DFT results

DD-PBE0 on HSE06 geometries predicts that a Ta interstitial defect in zinc-blende GaAs in F-43m (charge +2, spin 3/2, about Td symmetry, nucleus: Ta with 4 Ga at 2.67 to 2.68 Å and 6 As at 2.84 Å, part of the defect and with the most spin) (remark: transition-metal guests' couplings missed their lab check; much of the isotropic part may be the PAW potential's error; the PAW potential made test molecules' isotropic parts too large; the orbital term is left out, and may be large; the isotropic part lacks core polarization) has an isotropic hyperfine coupling constant of ¹⁸¹Ta of -180 MHz.